formula & symmetry & method & remark & energy relative to the R3m structure [meV/atom] \\
\hline
tetragonal ZnCdTe$_2$ & P$\bar{4}$m2 & GGA-PBEsol & - & -7.61 \\
rhombohedral GaTa$_2$C & R$\bar{3}$m & HSE06 hybrid DFT & doubtful: it includes the strain energy of another functional's geometry & 109.0 \\
r-boron monosulfide & R$\bar{3}$m & r2SCAN+rVV10 & - & -7.79 \\
cubic AlTe (aluminium monotelluride) & F$\bar{4}$3m & PET-OMat-S (machine-learned potential) & doubtful: it includes the strain energy of another functional's geometry & 409.3 \\
trigonal AlGaN$_2$ & P3m1 & TM & - & -8.99 \\
rhombohedral AlSe (aluminium monoselenide) & R$\bar{3}$m & DFT-LDA & - & 7.22 \\
GaZr$_2$C MAX phase & - & HSE06 hybrid DFT & doubtful: it includes the strain energy of another functional's geometry & -32.92 \\
orthorhombic Te$_2$Se & Pnnm & PBEsol+D3 & doubtful: it includes the strain energy of another functional's geometry & 88.44 \\